r2SCAN-L predicts that CaAgTe2 (space group P4/mmm) has an atomic volume of 29.0 Å³/atom.